Calculated properties

Compound; Symmetry; Case; Theory; Result
Cd₃Be₃S₅Se; P3m1, #156; -; GLLB-SC; electron effective mass 0.28 m_0
Fe₄Ni; I4/mmm, #139; -; PBEsol; formation energy from the elements 0.1 eV per atom
BeHgZn₂Te₄; C2, #5; +1.6% biaxial strain in the (001) plane; PBEsol; computed minimum direct band gap 0.767 eV
Hf₃Co₃GeSi₂; P6̄, #174; -; SevenNet-l3i5 (machine-learned potential); volume per atom 15 Å³ per atom
α-Sn; Fd-3m; +0.5% biaxial strain in the (001) plane; MACE-MPA-0 (machine-learned potential); "elastic strain energy 0.230 meV atom⁻¹; half-trace of the in-plane stress tensor (compression negative) 0.204 GPa"
ordered Ta₀.₅Nb₀.₅C; P6̄m2, #187; at 5 GPa, started as P-6m2; PBE; "length of lattice vector a 3.678 Å; c-axis length 4.406 Å; mass per unit volume 9.581 g/cm3; average nearest-neighbor distance 2.124 Å; shortest distance between niobium and a neighbouring atom 2.124 Å"
Al3GaAs4; P-43m; +1.5% biaxial strain in the (111) plane; PBEsol+D3(BJ); electron effective mass 0.13 m_0
B₄PAs₂Sb; R3m, #160; -; vdW-DF-cx; formation energy from the elements 0.0 eV per atom